DFT results

Formula; Symmetry; Case; Method; Remark; Result
AgCuAl2; P-3m1; -; PET-OMAD-S (machine-learned potential); -; wavenumber of the lowest-lying optical phonon at the Brillouin zone centre (negative if imaginary) 106.7 cm^-1
CsKF2; R-3m; cell parameters taken from CsAgF2; revPBE; doubtful; harmonic average of the effective mass of holes over crystal directions 3.323 m0
L10 PtNi; P4/mmm; at 16 GPa; WC; -; average volume per atom 12 A^3/atom
CdSiN2; R3m; cell parameters taken from ZnSiN2; PBE+D3(BJ); -; calculated E_g^dir 0.214 eV
L12 Pt3Ga; -; -; DFT-PBEsol; -; "N(E) within ~0.2 eV of E_F 0.668 states/eV per atom; average v_F 3.414 10⁵ m/s"
Ga2ScAlN4; R3m; -; DFT-PBEsol; -; "theoretical density 5.785 g/cm3; mean nearest-neighbor separation 2.106 Å; a 3.014 Å; lattice constant c 29.28 Å; mean bond length between the Ga site and its 6 nearest neighbours 2.123 Å"
Cs2Te3; Cmc2_1; under +1.5% shear between [100] and [010]; DFT (r2SCAN); -; CBM effective mass 0.43 m0
Rb4PtPdC4; P-3m1; +3% biaxial strain in the (0001) plane; PET-MAD-S 1.6 (machine-learned potential); -; average volume per atom 27 A^3/atom
GeSi5N8; Pm; -0.5% biaxial strain in the (010) plane; GFN1-xTB (tight binding); -; calculated E_g^dir 4.262 eV
Sc3In2N5; I4/mmm; +2.25% [001] uniaxial strain; DFT-PBE; -; "harmonic average of the effective mass of holes over crystal directions 0.524 m0; E(ε) − E(0) 3.831 meV/atom; uniaxial stress (tension positive) 4.469 GPa"
potassium hexafluorobismuthate(V); P4_2/mcm; at 4 GPa; HSE06@PBE; -; calculated E_g^dir 5.276 eV
Co4Pt3Pd; Pmmm; at 16 GPa; DFT (LDA); -; "N(E) within ~0.2 eV of E_F 1.155 states/eV per atom; spin polarisation of the electronic states near the Fermi level -45.73 %; largest on-site spin moment 1.670 Bohr magnetons"